Crystal	System	Theory	Remark	log10 of the equilibrium fractional coverage of the molecular (non-dissociated) precursor state at 250 °C, ignoring its reactions
bare amorphous HfO<sub>2</sub> surface	tetrakis(dimethylamido)hafnium adsorbed on a full inhibitor layer of (dimethylamino)trimethylsilane (bound by SiMe3(NMe2) → SiC3H9* + C2H6N*; 0.8 per nm²), 1.19 nm² cell, gas at 10 Pa	transition-state theory on optB88-vdW//r2SCAN+rVV10	not checked against measurements; one patch of a glass that a learned potential made; with estimated vibrations	-4.0